First-principles data

[r2SCAN meta-GGA] amorphous oxide of In and Ga in the atomic ratio 2:1, In atom (bonded to 5 O; to 6 O without the defect; 3.89 Å from the defect) at an O vacancy holding two H (charge +2; as one H on metal and a hydroxyl; the missing O was bonded to 2 In and 2 Ga; nearest metals Ga at 1.8 Å, Ga at 1.9 Å, In at 2.7 Å, In at 3.2 Å and Ga at 3.5 Å) (remark: not checked against measurements; a learned potential made the glass; includes a lasting rearrangement of the glass; without the cell's charged background, about 0.2 eV higher per unit of positive charge; with the core hole its sign may differ): initial-state In 1s core-level shift (CLS) from the mean In binding energy in the defect-free film = 0.27 eV, initial-state ΔBE(In 1s) vs. the same atom without the defect = 0.07 eV
[r2SCAN meta-GGA] amorphous In-Ga-Zn oxide (In:Ga:Zn = 4:1:1), In atom (bonded to 5 O and 1 H; to 6 O without the defect; 1.97 Å from the defect) at an O vacancy with one H 3.7 Å away (charge -1; as H on metal; the missing O was bonded to 4 In; the metals nearest to the vacant site are Ga at 1.7 Å, In at 1.7 Å, In at 1.8 Å, In at 3.2 Å and Zn at 3.6 Å) (remark: not checked against measurements; a learned potential made the glass; it may ionize in a larger cell; metals trap two of the electrons, and in HSE06 such forms are almost never as stable as charge +1; without the cell's charged background, about 0.2 eV higher per unit of positive charge; with the core hole its sign may differ): initial-state In 1s core-level shift (CLS) from the mean In binding energy in the defect-free film = 0.21 eV, initial-state ΔBE(In 1s) vs. the same atom without the defect = 0.07 eV
[r2SCAN meta-GGA] amorphous phase of In-Ga-Zn-O with 3:2:1 cation stoichiometry, In atom (bonded to 5 O; 3.73 Å from the defect) at an O vacancy holding one H (charge -1; as H on metal; the missing O was bonded to 2 In, 1 Ga and 1 Zn; nearest metals Zn at 1.8 Å, Ga at 2.0 Å, In at 2.2 Å, In at 2.6 Å and In at 3.3 Å) (remark: not checked against measurements; a learned potential made the glass; it may ionize in a larger cell; metals trap two of the electrons, and in HSE06 such forms are almost never as stable as charge +1; includes a lasting rearrangement of the glass; without the cell's charged background, about 0.2 eV higher per unit of positive charge; with the core hole its sign may differ): initial-state In 1s core-level shift (CLS) from the mean In binding energy in the defect-free film = 0.11 eV, initial-state ΔBE(In 1s) vs. the same atom without the defect = 0.09 eV
[r2SCAN meta-GGA] amorphous oxide of In and Ga in the atomic ratio 1:5, In atom (bonded to 4 O and 1 H; to 4 O without the defect; 1.92 Å from the defect) at an O vacancy with one H 2.8 Å away (charge -1; as H on metal; the missing O was bonded to 3 Ga; the metals nearest to the vacant site are Ga at 1.5 Å, Ga at 1.7 Å, Ga at 2.2 Å, Ga at 3.2 Å and Ga at 3.3 Å) (remark: not checked against measurements; a learned potential made the glass; metals trap two of the electrons, and in HSE06 such forms are almost never as stable as charge +1; without the cell's charged background, about 0.2 eV higher per unit of positive charge; with the core hole its sign may differ): initial-state In 1s core-level shift (CLS) from the mean In binding energy in the defect-free film = 0.19 eV, initial-state ΔBE(In 1s) vs. the same atom without the defect = -0.02 eV